Calculated properties

When Ca2AlNbO6 (P21/c) is calculated with RS-DDH, the calculated largest eigenvalue gap in the neighborhood of the Fermi level is 5.753 eV and the calculated E$_{LUMO}$ − E$_{HOMO}$ is 5.753 eV.
We ran HSE06+D3(BJ) on a 2D form of rhombohedral RuAg$_2$Br$_6$ (R$\bar{3}$, no. 148) (1-layer slab) (remark: doubtful: it includes the strain energy of another functional's geometry) and found that its E$_{form}$ is -0.4 eV/atom.